Calculated properties

Cs2LaReN4 (space group I-4) by DFT-r2SCAN (remark: doubtful) → harmonic average of the effective mass of holes over crystal directions 1.092 m_0
Ce1 O4 Sn1 (space group No. 129), periodic 2/2 multilayer by r²SCAN+D3(BJ)-ATM → harmonic average of the effective mass of holes over crystal directions 1.343 m_0
C1 Cu1 N1 Se1 (space group No. 186) by DFT-PBEsol → harmonic average of the effective mass of holes over crystal directions 0.515 m_0
tetragonal barium metatitanate (space group No. 99) by DFT (LDA) (remark: doubtful) → harmonic average of the effective mass of holes over crystal directions 1.139 m_0
c-boron monoarsenide by GFN1-xTB (tight binding) → harmonic average of the effective mass of holes over crystal directions 0.201 m_0
O4 Sn1 Zr1 (space group No. 65), periodic 1/1 multilayer by SCAN → harmonic average of the effective mass of holes over crystal directions 1.698 m_0
Mg2SnGeO6 (space group Amm2), 2 + 2 superlattice by DFT-r2SCAN (remark: doubtful) → harmonic average of the effective mass of holes over crystal directions 2.099 m_0
Hf1 O3 Zn1 (space group No. 161) by DFT-PBEsol → harmonic average of the effective mass of holes over crystal directions 2.679 m_0
Li1 Na1 O6 Ta2 (space group No. 146), periodic 2/2 multilayer by WC (remark: doubtful) → harmonic average of the effective mass of holes over crystal directions 5.138 m_0
indium monobromide (space group No. 225) by TASK → harmonic average of the effective mass of holes over crystal directions 0.306 m_0
Ca1 Cu1 La1 Se3 (space group No. 11) by SG4 (remark: doubtful) → harmonic average of the effective mass of holes over crystal directions 0.981 m_0
NaLiPbGeBr6 (space group R3) by DFT-r2SCAN → harmonic average of the effective mass of holes over crystal directions 0.795 m_0
Cd2 Hg1 S4 Zn1 (space group No. 6), periodic 1/1 multilayer by DFT-PBEsol → harmonic average of the effective mass of holes over crystal directions 0.214 m_0
Be1 Ga2 Te4 (space group No. 82) by DFT-r2SCAN → harmonic average of the effective mass of holes over crystal directions 0.272 m_0
F2 Rb1 Tl1 (space group No. 51), periodic 4/4 multilayer by r²SCAN+rVV10 → harmonic average of the effective mass of holes over crystal directions 0.834 m_0
Al2 La1 O6 Sc1 (space group No. 123), periodic 2/2 multilayer by DFT-PBEsol → harmonic average of the effective mass of holes over crystal directions 1.766 m_0
Li2Nb2FeRuPb2 (space group P-4m2), 1 + 1 superlattice by BEEF-vdW → harmonic average of the effective mass of holes over crystal directions 1.014 m_0
Cu1 P1 Rb2 (space group No. 63) by DFT-r2SCAN → harmonic average of the effective mass of holes over crystal directions 1.773 m_0
Cl1 H2 I3 Lu1 Y1 (space group No. 156), periodic 1/1 multilayer by rVV10 → harmonic average of the effective mass of holes over crystal directions 1.343 m_0, Voigt–Reuss–Hill shear modulus 16.90 GPa, Hill Young's modulus E_H 42.79 GPa, elastic tensor component C11 89.84 GPa, elastic tensor component C12 25.46 GPa, elastic tensor component C13 9.71 GPa
As1 Bi1 Pb2 Rb2 (space group No. 156) by vdW-DF → harmonic average of the effective mass of holes over crystal directions 0.288 m_0
SrY2Se2S2 (space group P2), 2 + 2 superlattice by DFT-r2SCAN → harmonic average of the effective mass of holes over crystal directions 0.717 m_0
Al1 Fe2 Ga1 Ir2 Ti2 (space group No. 115), periodic 1/1 multilayer by rMS-RPBEl → harmonic average of the effective mass of holes over crystal directions 0.320 m_0
Mg2 S1 Se1 (space group No. 26), periodic 1/1 multilayer by DFT-PBEsol (remark: doubtful) → harmonic average of the effective mass of holes over crystal directions 0.656 m_0
Al1 Bi1 Cs1 H1 (space group No. 156) by DFT-r2SCAN (remark: doubtful) → harmonic average of the effective mass of holes over crystal directions 0.137 m_0